Simulation summary

[PET-OMat-S (machine-learned potential)] Nb3W6Ta2Mo (space group Immm): shear modulus (Hill average) = 78.81 GPa, Young's modulus (Hill average) = 213.1 GPa, highest zone-centre vibration of the computed cell = 254.7 cm⁻¹, energy of mixing from NbW2Mo and NbW2Ta in the Immm structure = -3.042 meV/atom, Poisson's ratio (Hill average) = 0.352, longitudinal speed of sound in a polycrystal = 4.787 km/s
[r²SCAN] ZnSc2 (space group Pnma), (100) surface, thickness t = 6.1 Å: surface energy = 1.6 J/m²
[PBEsol] CdAuKS2 (space group P2/c), arsenic-for-sulfur substitution (As_S), 1 out of 12: net spin moment of the cell = 1 μB, largest spin moment on one atom = 0.262 μB
[LDA] Co2PdIrSi2 (space group P4mm): density of states within about 0.4 eV of the Fermi level = 1.037 states/eV per atom, largest spin moment on one atom = 0.008 μB
[mTASK] ordered BeZnTe1.5S0.5 (space group Cm): electron effective mass = 0.33 electron masses
[r²SCAN] Ta5V2C7 (space group R-3m), N substituting for C (site 3 of 4), 4.76% N: lattice constant a = 3.110 Å, lattice constant c = 52.93 Å, mean distance from the doped site to its 6 nearest neighbours = 2.275 Å, change in volume per atom = 0.202 %
[r²SCAN] CrMgP2O7 (space group C2), neutral oxygen vacancy defect (v_O) (site 4 of 4), periodic cell with 33 atoms: computed widest gap near the Fermi level = 1.343 eV, computed gap between filled and empty levels = 1.343 eV
[PBEsol] KErS2 (space group R-3m), lead on the erbium site, 1 in every 7 substituted: lattice constant a = 3.996 Å, lattice constant c = 21.68 Å, mean distance from the doped site to its 6 nearest neighbours = 2.789 Å, change in volume per atom = 0.817 %
[PBEsol] ZnCu2GeS2Te2 (space group Fmm2), silicon-for-germanium substitution (Si_Ge), 1 out of 4: substitution energy = -0.3 eV
[PBEsol] BaCa2LaAg4 (space group R-3m), Sr substituting for Ba, 1 in 4: density of states within about 0.4 eV of the Fermi level = 0.693 states/eV per atom
[optB86b-vdW] tetrataenite (FeNi): density of states within about 0.4 eV of the Fermi level = 0.849 states/eV per atom, spin polarisation near the Fermi level = -27.29 %, largest spin moment on one atom = 2.548 μB; vs observed: Fe0.5Ni0.5 (alloy, Fm-3m): ordered moment 2.6 μB (for Fe, neutron diffraction and magnetometry)
[MACE-MPA-0 (machine-learned potential)] CrTiC (space group R3m), (11-20) surface, thickness t = 5.9 Å: surface energy = 2.7 J/m²
[r²SCAN] AlCoTi (space group Cmcm), (001) surface, thickness t = 10.0 Å: density of states within about 0.2 eV of the Fermi level = 0.790 states/eV per atom
[PBEsol] W4TaGe2Si8 (space group I4/mmm), arsenic-for-germanium substitution (As_Ge), 25% As-doped: density of states within about 0.4 eV of the Fermi level = 0.204 states/eV per atom
[BEEF-vdW] ordered PbS0.5Se0.375Te0.125 (space group P-1), neutral lead vacancy defect (v_Pb) (site 2 of 4), 32-atom supercell, referenced to the pure elements (remark: doubtful: it includes the strain energy of another functional's geometry): formation energy = 2.1 eV
[PBEsol] HgSn2PbTe4 (space group P2/m), neutral tellurium-on-tin antisite defect (Te_Sn) (site 1 of 2), periodic cell with 32 atoms: density of states within about 0.4 eV of the Fermi level = 0.342 states/eV per atom
[vdW-DF-cx] ZnPdZrMg (space group F-43m), (110) surface, thickness t = 18.3 Å (remark: doubtful: it includes the strain energy of another functional's geometry): surface energy = 1.7 J/m²
[r²SCAN] PtPd3Bi8 (space group R-3), (0001) surface, 3.9 Å film (remark: doubtful): density of states within about 0.2 eV of the Fermi level = 0.238 states/eV per atom
[MACE-MPA-0 (machine-learned potential)] Cu6Ni5Rh (space group P2/m), iron-for-nickel substitution (Fe_Ni) (next to 8 Cu and 4 Ni), 1 out of 10: substitution energy = 0.0 eV
[WC] PbAg2Br4 (space group C2/m), sulfur-for-bromine substitution (S_Br) (2-fold site), 1 out of 16: computed widest gap near the Fermi level = 2.230 eV, computed gap between filled and empty levels = 0.000 eV
[r²SCAN] AgKSiF6 (space group P312), magnesium-for-silver substitution (Mg_Ag), 1 out of 6 (remark: doubtful: the result may have an error that comes from the set-up or the analysis): largest spin moment on one atom = 0.143 μB
[HISS] GaHf4GeC2 (space group P-6m2), (11-20) surface, thickness t = 6.5 Å (remark: doubtful: it includes the strain energy of another functional's geometry): surface energy = 2.4 J/m²
[PBEsol] Ni5Pt4Fe2 (space group C2/m), neutral nickel vacancy defect (v_Ni) (next to 3 Fe, 5 Ni and 4 Pt), 33-atom supercell, referenced to the pure elements: formation energy = 1.7 eV
[HSE03] Ca3Au2Zn2Sb4 (space group P-3m1): density of states within about 0.4 eV of the Fermi level = 0.079 states/eV per atom
[PBEsol+DMFT] MnMg11B4N12 (space group I4/mmm), middle pair: largest lasting moment of a d shell in the paramagnet = 4.695 μB, largest instantaneous moment of a d shell = 4.728 μB
[EAM (force field)] Al4Ta2Zr (space group I4/mmm): elastic constant C44 = 26.12 GPa, Poisson's ratio (Hill average) = 0.410, longitudinal speed of sound in a polycrystal = 4.527 km/s, transverse speed of sound in a polycrystal = 1.764 km/s, elastic Debye temperature = 225.9 K
[LDA] InRu4Sc5 (space group P4/mmm), (110) surface, thickness t = 9.1 Å (remark: doubtful: it includes the strain energy of another functional's geometry): surface energy = 2.1 J/m²
[PET-OMat-S (machine-learned potential)] BiLa4SbAsTe (space group P-1): volume = 34 Å³ per atom
[rev-vdW-DF2] ordered Hf0.5Zr0.5Br2Cl (space group C2): formation energy = -1.7 eV per atom
[r²SCAN] CuMnSeTe (space group Cm), neutral Cu-on-Mn antisite, 32-atom cell, from the pure elements (remark: doubtful: it includes the strain energy of another functional's geometry): formation energy = 1.2 eV
[HSE06] SnBaF6 (space group Fm-3m), (001) surface, thickness t = 9.1 Å: electron affinity = 2.9 eV
[HSEsol] Zn3SSeTe (space group Imm2), (100) surface, thickness t = 10.1 Å: ionization energy = 5.9 eV